DFT results

Formula; Space group; System; Theory; Remark; Result
V3TaRu2; P4/mmm; -; GGA-PBEsol; -; "density of states within about 0.2 eV of the Fermi level 1.151 states/eV per atom; shear modulus (Hill average) 79.14 GPa; Young's modulus (Hill average) 214.6 GPa; elastic constant C11 343.3 GPa; elastic constant C12 227.6 GPa; elastic constant C13 180.4 GPa"
rhombohedral Ca2LaTaO6 (calcium lanthanum tantalum oxide); R-3; under biaxial strain of -0.8% in the (0001) plane; mTASK; -; theoretical smallest direct gap 5.696 eV
orthorhombic Mg3ZnO4 (magnesium zinc oxide); Cmmm; under biaxial strain of +2% in the (001) plane; mBJ; -; theoretical smallest direct gap 5.154 eV
orthorhombic CuGeO3; Pmma; under biaxial strain of +0.5% in the (001) plane; optB86b-vdW+U; not the ground state; largest spin moment on one atom 0.761 μB
tetragonal Na2MgZnSb2 (sodium magnesium zinc antimonide); P-4m2; -; r²SCAN; -; volume 26.3 Å³ per atom
trigonal AlIn5P4Sb2; P3m1; uniaxial strain ε = +0.75% along [1-100]; GGA-PBEsol; -; "energy relative to the unstrained cell 0.356 meV/atom; uniaxial stress, positive in tension 0.546 GPa"
tetragonal intermetallic LaCoSn5; P4/mmm; -; r²SCAN; -; volume 24.0 Å³ per atom
rhombohedral Al7As3P2Sb2; R3m; under biaxial strain of +1.5% in the (10-10) plane; TASK; -; theoretical band gap 0.94 eV
rhombohedral CoGeNiSi3; R3m; uniaxial strain ε = +1.6% along [0001]; SevenNet-l3i5 (machine-learned potential); -; volume 13.6 Å³ per atom
trigonal YLiSe2 (yttrium lithium selenide); P-3m1; -; HSE; -; theoretical band gap 2.29 eV
trigonal AlAsGa2Sb2; P3m1; uniaxial strain ε = +2.25% along [0001]; PET-OMat-S (machine-learned potential); -; lowest optical phonon at the zone centre (negative if imaginary) 44.86 cm⁻¹
tetragonal BaHfN2 (barium hafnium nitride); I-42d; -; SOGGA; -; volume 18.4 Å³ per atom
orthorhombic BIn3P4; Amm2; constrained to the Ga3BP4 lattice; HSE; -; "mean distance to the nearest neighbour 2.150 Å; mean distance from the In site to its 4 nearest neighbours 2.381 Å"
hexagonal Y2Ni2Te (yttrium nickel telluride); P-6m2; under biaxial strain of +1% in the (0001) plane; HSEsol+SOC; -; theoretical band gap 0.00 eV
orthorhombic GeSi5; Imm2; -; PBEsol+SOC; -; theoretical band gap 0.41 eV
hexagonal intermetallic Hf2TiMnAl3; P6mm; uniaxial strain ε = -2% along [11-20]; MACE-MPA-0 (machine-learned potential); without LO-TO splitting; top optical phonon 409 cm⁻¹
hexagonal TiP (titanium phosphide); P-6m2; -; HISS; -; net moment 0.47 μB per atom
monoclinic C2N4NbTa4Zr; Cm; -; MACE-MPA-0 (machine-learned potential); -; "transverse speed of sound in a polycrystal 2.826 km/s; elastic Debye temperature 412.8 K"
tetragonal BLaNTi; P4/nmm; -; MACE-MPA-0 (machine-learned potential); -; bulk modulus 134 GPa
rhombohedral As2S2Te; R3m; -; vdW-DF2; -; hole mass (harmonic mean over directions) 0.444 m_e
tetragonal CaN4Si2Zn; I-4; -; r²SCAN; -; volume 11.2 Å³ per atom
orthorhombic Ge2HfSiTi2Zr3; Amm2; -; rMS-RPBEl; -; energy of formation -0.80 eV per atom
cubic intermetallic Mg2YAg; F-43m; -; PET-OMAD-S (machine-learned potential); -; "shear modulus (Hill average) 21.64 GPa; Young's modulus (Hill average) 57.01 GPa; elastic constant C11 66.80 GPa; elastic constant C12 44.52 GPa; elastic constant C44 33.69 GPa; Poisson's ratio (Hill average) 0.317"
monoclinic BrClCu; P2_1/m; constrained to the AgBrCl lattice; r2SCAN+D3(BJ); -; lowest optical phonon at the zone centre (negative if imaginary) 35.85 cm⁻¹